## one Ar atom on free-standing monolayer 1H-MoS2 with a hole of one ring (three Mo and three S columns), in its physisorption well
r2SCAN+rVV10 results
distance from the sheet's mid-plane: 0.01 Å
lateral distance from the defect's centre: 0.05 Å
Bader charge of Ar: -0.05 e
shortest distance from the guest Ar to the sheet's Mo: 3.61 Å
largest displacement of an atom of the sheet: 0.02 Å
net spin moment: 0.00 μB

## Y adatom on porous free-standing graphene lacking one six-atom ring, the 6 dangling-bond edge atoms each capped by one F, where it lands
r2SCAN+rVV10 results
remark: this method missed its lab check
distance from the sheet's mid-plane: 2.12 Å

## one Zn atom on free-standing monolayer 1T-HfS2 with two S vacancies, one in each face and as close as they can be, at its deepest site
r2SCAN+rVV10 results
distance from the sheet's mid-plane: 1.81 Å
Bader charge of Zn: -0.06 e
shortest Zn-Hf distance: 2.93 Å

## Zr adatom on free-standing h-BN monolayer containing a four-atom nanopore (one N and its three nearest neighbours) with one H attached to each of its 6 rim atoms, at the transition state for passing through
r2SCAN+rVV10 results
distance from the sheet's mid-plane: 0.11 Å
Bader charge of Zr: 0.61 e
Hirshfeld moment of Zr: 1.51 μB
net spin moment: 2 μB
shortest Zr-H distance: 2.22 Å
shortest Zr-N distance: 2.33 Å

## one B atom on free-standing monolayer h-BN with a six-atom hole (one ring), where it lands
r2SCAN+rVV10 results
distance from the sheet's mid-plane: 0.00 Å
Bader charge of B: 0.90 e
magnetic moment in the PAW sphere of B: 0.20 μB
shortest distance from the guest B to the sheet's N: 1.40 Å
shortest distance from the guest B to the sheet's B: 1.83 Å
largest displacement of an atom of the sheet: 0.39 Å

## Ca adatom on porous free-standing graphene lacking one six-atom ring, the 6 dangling-bond edge atoms each capped by one F, at the transition state for passing through
r2SCAN+rVV10 results
distance from the sheet's mid-plane: 0.94 Å
Bader charge of Ca: 1.69 e
shortest Ca-F distance: 2.12 Å
deformation energy of the sheet: 1.51 eV